Calculated properties

Formula; Space group; Theory; Bulk elastic modulus [GPa]; observed
Y3AsTe3; P21/m; r²SCAN+rVV10; 45; -
Ba8AuSb5; I-4; r²SCAN+rVV10; 29; -
Nd2Ni12P7; P-6; DFT (r2SCAN); 176; -
KCuZrS3; Cmcm; DFT (r2SCAN); 44; -
Ti8N5; P-4m2; r²SCAN+rVV10; 224; -
ordered Hf0.8Zr0.2N; R-3m; DFT (r2SCAN); 268; -
Ti3Cu4; I4/mmm; DFT (r2SCAN); 149; -
sodium metaniobate; Pmc21; DFT (r2SCAN); 98; NaNbO3 (Pbcm): bulk modulus = 157.5 GPa (298 K)